DFT results

When the reaction Ru(EtCp)2 → C14H17Ru* + H* (by C-H scission; Ru(EtCp)2 = bis(ethylcyclopentadienyl)ruthenium) at a full inhibitor layer of diethyl sulfide (bound by Et2S → C2H5S* + C2H5*; 2.5 per nm²), less one molecule per cell, on clean Ru(0001) surface (surface cell area 1.57 nm², p = 10 Pa) is calculated with transition-state theory on r2SCAN+rVV10 (remark: not checked against measurements; an unconfirmed saddle; the inhibitors move aside, over an unknown barrier; with estimated vibrations), the Arrhenius activation energy of the reaction from the adsorbed state at 250 °C is 0.64 eV, the log10 of the prefactor of the reaction from the adsorbed state in s⁻¹ at 250 °C is 13.1, the log k (base 10, k in s⁻¹) for the surface reaction from the adsorbed state at 250 °C is 6.9, the log10(k_−1/s⁻¹) for the reverse step at 250 °C is 8.6 and the log10 of the fraction of impinging molecules that react at 250 °C is -0.1. When Br on O's site in β-Ga2O3 in C2/m (on the 4i site with 3 Ga neighbours at a mean 1.91 Å, in the growth that favours it most, with chemical potentials relative to the elements of -1.22 eV for Br and -3.37 eV for O) is calculated with r2SCAN with HSE06 band edges + a hydrogenic model with r2SCAN's band mass (remark: not converged with the cell's size; not checked against measurements), the formation energy at the VBM for charge state 0 is 3.10 eV. We ran r2SCAN+rVV10 on Sc-doped tetragonal (P42/nmc) ZrO2 with Sc on 6.25% of cation sites and compensating vacancies on 1.56% of O sites (in-plane lattice fixed to the polar phase's (001) plane at 0% biaxial strain, most stable orientation of this phase, one Zr30Sc2O63 special quasirandom structure) and found that its Sc effective coordination number is 5.9, its average bond length of Sc is 2.133 angstrom, its Zr effective coordination number is 6.5, its average bond length of Zr is 2.150 angstrom, its O effective coordination number is 3.3 and its average bond length of O is 2.149 angstrom. We ran transition-state theory on HSE06-D3(BJ)//r2SCAN+rVV10 on the reaction Ru(EtCp)2 → C14H17Ru* + H* (by C-H scission, and then H2O leaves to the gas; Ru(EtCp)2 = bis(ethylcyclopentadienyl)ruthenium) at a full inhibitor layer of ethanol (bound by EtOH + OH* → C2H5O* + H2O; 5.6 per nm²), less one molecule per cell, on Cu2O(100) with 5.6 bridging OH per nm² (a model of copper's native oxide) (1.43 nm² cell, gas at 10 Pa) (remark: not checked against measurements; from a constrained structure, not a true saddle; the highest top is that of the by-product's leaving; with estimated vibrations) and found that its Arrhenius activation energy of the reaction from the adsorbed state at 250 °C is 1.95 eV, its log k (base 10, k in s⁻¹) for the surface reaction from the adsorbed state at 250 °C is -4.8 and its log10 of the fraction of impinging molecules that react at 250 °C is -16.6. We ran DFT-r2SCAN on substitutional Cl at the O site in a-InGaZnO with In:Ga:Zn = 10:1:1 (O site with Zn–O = 1.97 Å, In–O = 2.13, 2.21 Å and Ga–O = 2.15 Å before defect formation) (remark: a learned potential made the glass; not checked against measurements; one site in one model) and found that its ΔE for filling V_O with ½Cl2 (q = +2 → +1, E_F = E_CBM, negative if favorable) is -1.45 eV. When Se on the O site (SeO) in alpha-quartz silica in P3221, trigonal (lowest formation energy configuration for each q) is calculated with DD-r2SCAN (remark: not checked against measurements), the relaxation volume ΔV_rel of the +1 charge state, Fermi energy at the valence band edge is 21.2 Å³ and the relaxation volume in charge state +1 with the Fermi level at the conduction band minimum is 41.8 Å³. When an MFM capacitor of tetragonal (P4mm) BaTiO3 (001) with its Ru-terminated RuAl(001) top and bottom electrodes shorted (16 cation planes thick, ending in TiO2 below and BaO above, CsCl-type RuAl strained to fit the film, abrupt single-domain model, at the bottom electrode) is calculated with r2SCAN+rVV10 (remark: this method missed its lab check; the electrode is strained by up to 5.9%; carriers spilled into the film in r2SCAN+rVV10, so barriers and fields reflect a pinned band edge, not the interface; includes any change in the interface's bonding), the Φ_n(P away from electrode) − Φ_n(P toward electrode) is 0.63 eV, the Φ_n(P away from electrode) − Φ_n(P toward electrode), scaled to a thick film is 0.80 eV and the λ_eff of the electrode/film interface is 0.104 angstrom. When a surface Hf atom (bonded to 6 O, and to S of the adsorbate; 1.3 Å below the adsorbate-free surface's top heavy atom) beside reacted H2S (split into SH (on Hf) and H (on O)) on bare monoclinic HfO2(-111) (coverage 0.76 per nm²) is calculated with HSE06 ΔSCF on r2SCAN+rVV10 geometries (remark: its lab check passed, but had no case like this; other products may be lower; less sure for a transition metal in a compound), the E_B(Hf 4f7/2) − E_B(substrate Hf 4f7/2) is -0.11 eV.